| formula | method | remark | result |
|---|---|---|---|
| single adatom of Ru on Cu(111) with one quarter of its top-layer sites taken by Sn | transition-state theory on RPBE with r²SCAN+rVV10's prefactor | not checked against measurements; functionals disagree on its spin; the added element's arrangement is assumed | rate per path of hopping in the easiest direction (25 °C) 220000 s⁻¹; rate per path of hopping in the easiest direction (100 °C) 5.6e+06 s⁻¹; rate per path of hopping in the easiest direction (250 °C) 2.3e+08 s⁻¹; rate per path of hopping in the easiest direction (400 °C) 1.8e+09 s⁻¹ |
| one Mo adatom on 0.25 ML Cl/Ru(0001) | transition-state theory on r²SCAN+rVV10 | not checked against measurements; the search for paths was incomplete; it has partly or wholly broken a bond of the surface; probably depends on the cell's size; the slab's magnetism may be an artefact; the added element's arrangement is assumed | rate per path of hopping in the easiest direction (25 °C) 1.6e-07 s⁻¹; rate per path of hopping in the easiest direction (100 °C) 0.0013 s⁻¹; rate per path of hopping in the easiest direction (250 °C) 39 s⁻¹; rate per path of hopping in the easiest direction (400 °C) 12000 s⁻¹ |
| a single Co adatom on Al(111) | transition-state theory on RPBE with r²SCAN+rVV10's prefactor | the same calculation in r2SCAN+rVV10 missed its lab check on barriers; functionals disagree on its spin; only a scale, as the barrier is under 3 kT | rate per path of hopping in the easiest direction (400 °C) 2.3e+11 s⁻¹ |
| single adatom of Mo on W(110) with one quarter of its top-layer sites taken by Si | transition-state theory on PBEsol with r²SCAN+rVV10's prefactor | not checked against measurements; the added element's arrangement is assumed | rate per path of hopping in the easiest direction (25 °C) 3.4e-08 s⁻¹; rate per path of hopping in the easiest direction (100 °C) 0.00038 s⁻¹; rate per path of hopping in the easiest direction (250 °C) 15 s⁻¹; rate per path of hopping in the easiest direction (400 °C) 5600 s⁻¹ |
| a single Mo adatom on bare TiC(100) | transition-state theory on rev-vdW-DF2 with r²SCAN+rVV10's prefactor | the same calculation in r2SCAN+rVV10 missed its lab check on barriers | rate per path of hopping in the easiest direction (25 °C) 0.00015 s⁻¹; rate per path of hopping in the easiest direction (100 °C) 0.36 s⁻¹; rate per path of hopping in the easiest direction (250 °C) 2600 s⁻¹; rate per path of hopping in the easiest direction (400 °C) 350000 s⁻¹ |
| Cu adatom on Cu(1 ML)/Ta(110), pseudomorphic | transition-state theory on r²SCAN+rVV10 | not checked against measurements; the search for paths was incomplete; the adatom is metastable, as it's lower once it enters or rearranges the surface; a saddle lies slightly off the traced path; the adatom is partly embedded, or the surface buckles under it; the added element's arrangement is assumed; the prefactor is assumed, and may be tenfold off | rate per path of hopping in the easiest direction (25 °C) 1e+11 s⁻¹; rate per path of hopping in the easiest direction (100 °C) 3e+11 s⁻¹ |
| individual Ti atom on an uncovered TiN(100) substrate | transition-state theory on rev-vdW-DF2 with r²SCAN+rVV10's prefactor | the same calculation in r2SCAN+rVV10 missed its lab check on barriers; the program warned about an electronic state | rate per path of hopping in the easiest direction (25 °C) 2.8e+08 s⁻¹; rate per path of hopping in the easiest direction (100 °C) 1.7e+09 s⁻¹; rate per path of hopping in the easiest direction (250 °C) 1.3e+10 s⁻¹; rate per path of hopping in the easiest direction (400 °C) 4e+10 s⁻¹ |
| single Cu adatom on bare rutile TiO2(110) | transition-state theory on rev-vdW-DF2 with r²SCAN+rVV10's prefactor | the same calculation in r2SCAN+rVV10 missed its lab check on barriers; depends on the slab's thickness | rate per path of hopping in the easiest direction (25 °C) 2200 s⁻¹; rate per path of hopping in the easiest direction (100 °C) 150000 s⁻¹; rate per path of hopping in the easiest direction (250 °C) 1.8e+07 s⁻¹; rate per path of hopping in the easiest direction (400 °C) 2.6e+08 s⁻¹ |
| aluminum adatom on nickel (111) | transition-state theory on r²SCAN+rVV10 with RPBE's prefactor | this method missed its lab check on barriers; only a scale, as the barrier is under 3 kT | rate per path of hopping in the easiest direction (100 °C) 2.2e+11 s⁻¹; rate per path of hopping in the easiest direction (250 °C) 4.6e+11 s⁻¹; rate per path of hopping in the easiest direction (400 °C) 6.9e+11 s⁻¹ |
| hydrogen adatom on molybdenum (110) | transition-state theory on PBEsol with r²SCAN+rVV10's prefactor | the same calculation in r2SCAN+rVV10 missed its lab check on barriers | rate per path of hopping in the easiest direction (25 °C) 1.8e+11 s⁻¹; rate per path of hopping in the easiest direction (100 °C) 4.3e+11 s⁻¹ |
| a single N adatom on Ti(0001) | transition-state theory on PBEsol | the same calculation in r2SCAN+rVV10 missed its lab check on barriers; the program warned about an electronic state | rate per path of hopping in the easiest direction (25 °C) 110000 s⁻¹; rate per path of hopping in the easiest direction (100 °C) 4.3e+06 s⁻¹; rate per path of hopping in the easiest direction (250 °C) 2.8e+08 s⁻¹; rate per path of hopping in the easiest direction (400 °C) 2.9e+09 s⁻¹ |
| individual C atom on an uncovered MgO(100) substrate | transition-state theory on HSE06//r²SCAN+rVV10 with r²SCAN+rVV10's prefactor | the same calculation in r2SCAN+rVV10 missed its lab check on barriers; assumes that the spin changes freely along the path | rate per path of hopping in the easiest direction (25 °C) 2.5e-13 s⁻¹; rate per path of hopping in the easiest direction (100 °C) 2.6e-08 s⁻¹; rate per path of hopping in the easiest direction (250 °C) 0.014 s⁻¹; rate per path of hopping in the easiest direction (400 °C) 21 s⁻¹ |
| isolated Pt adatom on H-passivated Si(111) with one H per top-layer Si atom | transition-state theory on rev-vdW-DF2 with r²SCAN+rVV10's prefactor | the same calculation in r2SCAN+rVV10 missed its lab check on barriers; it lies within the top layers, so is no ordinary adatom | rate per path of hopping in the easiest direction (25 °C) 23 s⁻¹; rate per path of hopping in the easiest direction (100 °C) 3400 s⁻¹; rate per path of hopping in the easiest direction (250 °C) 1.1e+06 s⁻¹; rate per path of hopping in the easiest direction (400 °C) 2.5e+07 s⁻¹ |
| a single Ag adatom on graphene | transition-state theory on PBEsol | the same calculation in r2SCAN+rVV10 missed its lab check on barriers; the prefactor is assumed, and may be tenfold off; only a scale, as the barrier is under 3 kT | rate per path of hopping in the easiest direction (25 °C) 5.7e+12 s⁻¹; rate per path of hopping in the easiest direction (100 °C) 7.3e+12 s⁻¹; rate per path of hopping in the easiest direction (250 °C) 1e+13 s⁻¹; rate per path of hopping in the easiest direction (400 °C) 1.4e+13 s⁻¹ |
| lone gold adatom on Au(111) | transition-state theory on r²SCAN+rVV10 | this method missed its lab check on barriers; only a scale, as the barrier is under 3 kT | rate per path of hopping in the easiest direction (250 °C) 7.8e+10 s⁻¹; rate per path of hopping in the easiest direction (400 °C) 1.5e+11 s⁻¹ |
| a single Ru adatom on Re(0001) | transition-state theory on r²SCAN+rVV10 | this method missed its lab check on barriers | rate per path of hopping in the easiest direction (25 °C) 10000 s⁻¹; rate per path of hopping in the easiest direction (100 °C) 560000 s⁻¹; rate per path of hopping in the easiest direction (250 °C) 5.3e+07 s⁻¹; rate per path of hopping in the easiest direction (400 °C) 6.6e+08 s⁻¹ |